Simulation summary

We ran r²SCAN on NiAs-type aluminum arsenide and found that its shear modulus is 43 GPa and its elastic modulus is 111 GPa. Measurements on AlAs (F-43m) find a shear modulus of 44 GPa and a Young's modulus of 116 GPa. When Ba3Nb6Si4O26 (P31m) is calculated with r²SCAN, the shear modulus is 68 GPa and the elastic modulus is 163 GPa.